Calculations on a sheet of TiVO4 with WC yield a magnetic moment per atom of 0.17 Bohr magnetons per atom.

Calculations on Co$_6$Cd$_2$CN (P4/mmm, No. 123) with DFT (PBE) yield a magnetic moment per atom of 0.59 Bohr magnetons per atom.

Calculations on K$_3$GdV$_2$O$_8$ (P-3m1, No. 164) with PBE+U yield a magnetic moment per atom of 0.50 Bohr magnetons per atom.

Calculations on CuCrTiSe$_4$ (Ima2, No. 46) with DFT (r2SCAN) yield a magnetic moment per atom of 0.43 Bohr magnetons per atom.